A neutral missing In atom (next to 1 Ga and 3 S) in Ga1 In2 S1 Se2 [P3m1] (relative to the pure elements, supercell of 36 atoms) was studied in r2SCAN+D3(BJ) (remark: doubtful: it includes the strain energy of another functional's geometry), where its formation enthalpy equals 3.9 eV.